formula	system	theory	remark	result
(0001)-oriented β-Si$_{3}$N$_{4}$ with surface concentrations of 6.0 × 10¹⁴ NH$_{2}$/cm² and 6.0 × 10¹⁴ NH/cm²	Si atom (in C4H13N2Si; bonded to H and 2 N, and to N of the surface) of the adsorbed product of the step N-H* + SiH(NMe2)3 → N-SiH(NMe2)2* + HNMe2, at a coverage of 0.67/nm²	r2SCAN ΔSCF on r2SCAN+rVV10 geometries	its lab check passed, but had no case like this; the product may have lower forms	silicon 2p3/2 ionisation energy referred to the adsorbate-free surface's vacuum level after calibration against a single measured line 105.12 eV; ΔE$_{B}$(Si 2p3/2) relative to the substrate line 0.45 eV; initial-state contribution to the Si 2p3/2 core-level shift relative to the substrate peak 0.05 eV; screening component of the substrate-referenced silicon 2p3/2 binding-energy shift 0.40 eV
Si(100)-(2×1), with one OH and one H on each dimer, and every OH on the same side of the row	Si atom (in SiH3; bonded to 3 H, and to Si of the surface) of reacted Si2H6 (split into SiH3 (on Si) and H4OSi (with OH from the slab, with no bond to the surface)), coverage 0.85 per nm²	PBEsol ΔSCF on r2SCAN+rVV10 geometries	its lab check passed, but had no case like this; other products may be lower	silicon 2p3/2 ionisation energy referred to the adsorbate-free surface's vacuum level after calibration against a single measured line 104.58 eV; ΔE$_{B}$(Si 2p3/2) relative to the substrate line 0.87 eV
clean NiSi(010) (Pnma setting, b the shortest axis)	Si atom (in SiH2; bonded to 2 H, and to 2 Ni of the surface; one of 2 alike) of reacted Si2H6 (split into H4Si2 (on Ni) and 2 × H (on Si)), at a coverage of 0.89/nm²	RPBE ΔSCF on r2SCAN+rVV10 geometries	its lab check passed, but had no case like this; the thin slab distorts; the surface is metastable, as it has a lower form; other products may be lower	Si 2p3/2 binding energy (referenced to the Fermi level, calibrated to one measured line) 99.24 eV; ΔE$_{B}$(Si 2p3/2) relative to the substrate line -0.44 eV
SiO$_{2}$ (amorphous, Si-CH$_{3}$ coverage 4.1 nm⁻²)	surface Si atom (bonded to 3 O, and to O of the adsorbate; 1.5 Å below the adsorbate-free surface's top heavy atom) beside reacted acetone (turned into C4H9O (with CH3 from the slab, on Si)), at a coverage of 0.69/nm²	PBEsol ΔSCF on r2SCAN+rVV10 geometries	its lab check passed, but had no case like this; one small patch, and a learned potential made the glass; other products may be lower	silicon 2p3/2 ionisation energy referred to the adsorbate-free surface's vacuum level after calibration against a single measured line 107.57 eV; ΔE$_{B}$(Si 2p3/2) relative to the substrate line -0.26 eV
Ir(111) (clean surface)	Si atom (in ClSi; bonded to Cl, and to 3 Ir of the surface) of reacted SiCl2 (split into ClSi (on Ir) and Cl (on Ir)), at a coverage of 0.98/nm²	RPBE ΔSCF on r2SCAN+rVV10 geometries	its lab check passed, but had no case like this; other products may be lower	Si 2p3/2 binding energy (referenced to the Fermi level, calibrated to one measured line) 99.82 eV
W(110) (clean surface)	Si atom (in H7NSi3; bonded to 2 H and N, and to 2 W of the surface; Si-N 1.82 Å, Si-surface W 2.53 to 2.65 Å) of reacted trisilylamine (split into H8NSi3 (on W) and H (on W)), at a coverage of 0.88/nm²	PBEsol ΔSCF on r2SCAN+rVV10 geometries	its lab check passed, but had no case like this; other products may be lower	Si 2p3/2 binding energy (referenced to the Fermi level, calibrated to one measured line) 100.58 eV
Mo(110) with one threefold-site O atom per two top-layer Mo atoms (2×1 periodicity)	Si atom (in H6NSi3; bonded to 2 H and N, and to Mo of the surface) of reacted trisilylamine (split into H6NSi3 (on Mo and O) and 3 × H (on Mo)), at a coverage of 0.89/nm²	r2SCAN ΔSCF on r2SCAN+rVV10 geometries	its lab check passed, but had no case like this; other products may be lower	Si 2p3/2 binding energy (referenced to the Fermi level, calibrated to one measured line) 99.88 eV
clean Si-Co-Si trilayer-terminated CoSi$_{2}$(111)	surface Si atom (bonded to 3 Co and 3 Si, and to F of the adsorbate; 0.2 Å below the adsorbate-free surface's top heavy atom; one of 3 alike) beside reacted ClF3 (split into Cl (on Si) and 3 × F (on Si)), at a coverage of 0.91/nm²	PBEsol ΔSCF on r2SCAN+rVV10 geometries	its lab check passed, but had no case like this; other products may be lower	Si 2p3/2 binding energy (referenced to the Fermi level, calibrated to one measured line) 100.34 eV; ΔE$_{B}$(Si 2p3/2) relative to the substrate line 0.77 eV
Rh(111) (clean surface)	Si atom (in SiH; bonded to H, and to 3 Rh of the surface; one of 2 alike) of reacted Si2H6 (split into H2Si2 (on Rh) and 4 × H (on Rh)), at a coverage of 1.01/nm²	RPBE ΔSCF on r2SCAN+rVV10 geometries	its lab check passed, but had no case like this; other products may be lower	Si 2p3/2 binding energy (referenced to the Fermi level, calibrated to one measured line) 99.31 eV
Ru(0001) (clean surface)	Si atom (bonded to C and 3 Cl) of intact adsorbed Si(nPr)Cl3, at a coverage of 0.99/nm²	PBEsol ΔSCF on r2SCAN+rVV10 geometries	its lab check passed, but had no case like this; at best metastable, as a reacted form is lower	Si 2p3/2 binding energy (referenced to the Fermi level, calibrated to one measured line) 102.49 eV
(-111)-oriented monoclinic HfO$_{2}$ after surface hydroxylation (2.3 × 10¹⁴ terminal and 2.3 × 10¹⁴ bridging OH groups/cm²)	Si atom (bonded to O and 3 C) of intact adsorbed SiMe3(OMe), at a coverage of 0.76/nm²	PBEsol ΔSCF on r2SCAN+rVV10 geometries	its lab check passed, but had no case like this; at best metastable, as a reacted form is lower	silicon 2p3/2 ionisation energy referred to the adsorbate-free surface's vacuum level after calibration against a single measured line 106.48 eV
clean C54-TiSi$_{2}$(001) slab	surface Si atom (bonded to 4 Ti and 2 Si, and to Si of the adsorbate; level with the adsorbate-free surface's top heavy atom) beside reacted Si2H6 (split into 2 × SiH3 (on Si and Ti)), at a coverage of 0.64/nm²	RPBE ΔSCF on r2SCAN+rVV10 geometries	its lab check passed, but had no case like this; the thin slab distorts; the surface is metastable, as it has a lower form; other products may be lower	Si 2p3/2 binding energy (referenced to the Fermi level, calibrated to one measured line) 99.29 eV; ΔE$_{B}$(Si 2p3/2) relative to the substrate line 0.22 eV
pristine α-Al$_{2}$O$_{3}$(0001)	Si atom (in H8NSi3; bonded to 2 H and N, and to 3 O of the surface) of reacted trisilylamine (split into H8NSi3 (on Al and O) and H (on Al)), at a coverage of 0.73/nm²	PBEsol ΔSCF on r2SCAN+rVV10 geometries	its lab check passed, but had no case like this; other products may be lower	silicon 2p3/2 ionisation energy referred to the adsorbate-free surface's vacuum level after calibration against a single measured line 106.10 eV
H:Si$_{0.5}$Ge$_{0.5}$(100)-(2×1) with both atoms of every dimer singly H-terminated	surface Si atom (bonded to H, Si and Ge, and to N of the adsorbate; level with the adsorbate-free surface's top heavy atom) beside reacted Sn(NMe2)4 (split into C6H18N3Sn (on Ge) and C2H6N (on Si)), at a coverage of 0.82/nm²	PBEsol ΔSCF on r2SCAN+rVV10 geometries	its lab check passed, but had no case like this; one random arrangement of the alloy; other products may be lower	silicon 2p3/2 ionisation energy referred to the adsorbate-free surface's vacuum level after calibration against a single measured line 104.48 eV; ΔE$_{B}$(Si 2p3/2) relative to the substrate line 0.40 eV
bare (110) face of RuAl	Si atom (in C6H15O3Si; bonded to 3 O, and to Ru of the surface) of reacted Si(OEt)4 (split into C6H15O3Si (on Al and Ru) and C2H5O (on Al and Ru)), at a coverage of 1.00/nm²	r2SCAN ΔSCF on r2SCAN+rVV10 geometries	its lab check passed, but had no case like this; other products may be lower	Si 2p3/2 binding energy (referenced to the Fermi level, calibrated to one measured line) 101.33 eV